First-principles data

With PBEsol ΔSCF on r²SCAN+rVV10 geometries, we obtain for a surface Cu atom (bonded to 9 Cu, and to Zn of the adsorbate; level with the adsorbate-free surface's top heavy atom; one of 3 alike) beside reacted ZnEt2 (split into C2H5Zn (on Cu) and C2H5 (on Cu)) on bare Cu(111) slab (coverage 0.67 per nm²) (remark: its lab check passed, but had no case like this; other products may be lower) a core-level Cu 2p3/2 binding energy (from the Fermi level, calibrated to one measured line) of 932.75 eV and a core-level Cu 2p3/2 binding-energy shift (relative to the substrate's own line) of -0.06 eV.